Computed values

With PBE+D3(BJ), we obtain for a sheet of Ta2ZnS4 (P-3m1) (2 layers) an average nearest-neighbor distance of 2.473 Å, a z_max − z_min of the atomic positions of 21.34 Å and an average interlayer spacing of 12.04 Å.
Calculations on tetragonal SnNbTi₂Sr₄O₁₂ (I4/mmm, tetragonal) with PBE yield a heat of formation of -2.83 eV per atom.
Calculations on a neutral Se vacancy in WMoS2Se2 (P-6m2) (under -1.5% of biaxial strain in the (0001) plane (on the ordered crystal's own axes), 24-atom cell, from the pure elements) with MACE-MPA-0+D3(BJ) (machine-learned potential) yield a formation energy E_f of 2.42 eV.
With PBEsol, we obtain for the point defect Snᵢ[0] in orthorhombic SnSi₅Ge₆ (Pmm2, orthorhombic) (24-atom supercell, referenced to the pure elements) a formation energy E_f of 2.80 eV.
With PBEsol, we obtain for a (110)-oriented surface of tetragonal ZnNi (7.5-Å-thick slab) a mean density of states in a window of roughly ±0.2 eV centred on E_F of 0.479 states/eV per atom.
With PBE, we obtain for a (111)-oriented surface of cubic Al₃Cu (Pm3̄m, cubic) (6.8-Å-thick slab) (remark: doubtful) a mean density of states in a window of roughly ±0.2 eV centred on E_F of 0.415 states/eV per atom.
Calculations on monoclinic TaInS₂Se₂ (P2₁/c, monoclinic) with PBE (remark: doubtful: the average over energy may be far from the value at the Fermi level itself, and can even change the other way) yield a mean density of states in a window of roughly ±0.4 eV centred on E_F of 0.329 states/eV per atom.
Calculations on the (100) surface of Na3Ag2Cl5 (C2/m) (5.7 Å film) with PBE yield an average nearest-neighbor distance of 2.523 Å, a slab thickness d between the centres of the outermost atoms of 3.843 Å and a minimum nearest-neighbour distance of 2.461 Å.
Calculations on V substituting for Mo in WMoS4 (P-6m2) (1 in 4) with PET-OMat-S+D3(BJ) (machine-learned potential) yield a ΔE_sub of -0.07 eV.
Calculations on monoclinic MoHfN₂O₂ (C2/m, monoclinic) with r²SCAN yield an electron effective mass m* of 0.79 m_e.
Calculations on the point defect Sn_{Ga} (site 2 of 6) in trigonal Ga₆N₅As (P3m1, trigonal) (with 16.7% tin) with PBEsol yield a mean density of states in a window of roughly ±0.4 eV centred on E_F of 0.199 states/eV per atom.
Experimentally, Cr (bcc, Im-3m) has a mean surface energy of 2.2 J/m². With PBEsol, we obtain for the (001) surface of Cr (Im-3m) (9.8 Å film) (remark: doubtful) a surface formation energy of 3.70 J/m2.
Calculations on a (001)-oriented surface of sanmartinite (zinc tungsten oxide) (10.0-Å-thick slab) with LDA yield a calculated E_g (direct) of 3.321 eV.
Calculations on a (010)-oriented surface of alumotantite (aluminum orthotantalate) (16.9-Å-thick slab) with PBE yield an ionisation energy of 7.05 eV.
Calculations on a neutral Te vacancy (next to 2 Ge and 4 Sn) in SnGeTe2 (P4/mmm) (32-atom cell, from the pure elements) with r²SCAN (remark: doubtful: it includes the strain energy of another functional's geometry) yield a formation energy E_f of 1.83 eV.
With r2SCAN+rVV10, we obtain for a (010)-oriented surface of orthorhombic Mo₂WNb (Cmm2, orthorhombic) (6.8-Å-thick slab) a surface formation energy of 3.41 J/m2.
In experiments on unstrained Sb2Se2Te (tetradymite type, R-3m), a = 4.105 Å. With PBE+D3(BJ), we obtain for rhombohedral Sb₂Se₂Te (R3̄m, rhombohedral) (at a (0001) biaxial strain of +1%, indices referred to the ordered structure's axes) an a-axis lattice constant of 4.150 Å and a c lattice constant of 28.27 Å.
Calculations on the (11-20) surface of IrPd (R-3m) (6.8 Å film) with PBEsol yield a surface formation energy of 2.59 J/m2.
Calculations on a (112̄0)-oriented surface of hexagonal lithium zinc antimonide (LiZnSb) (P6₃mc, hexagonal) (4.3-Å-thick slab) with HSE06@PBE yield a calculated E_g (direct) of 1.390 eV.
Calculations on the point defect Liᵢ[0] in trigonal AlGaN₂ (P3m1, trigonal) (36-atom supercell, referenced to the pure elements) with PBE yield a formation energy E_f of 2.94 eV.
Calculations on the point defect Ge_{Si} in sinoite (disilicon dinitride oxide) (on 1 of 12 sublattice sites) with PET-OMat-S (machine-learned potential) yield a ΔE_sub of 2.84 eV.
With LDA, we obtain for monoclinic TiSiN₂O (Cm, monoclinic) an electron effective mass m* of 1.74 m_e.
With r2SCAN+D3(BJ), we obtain for a 2D form of Janus SnSSe (N = 4 layers) (remark: doubtful) an ionisation energy of 5.81 eV.
Calculations on monoclinic Cd₈SeSTe₆ (Cm, monoclinic) with Stillinger-Weber (force field) yield a mean atomic volume of 31.9 Å³ per atom.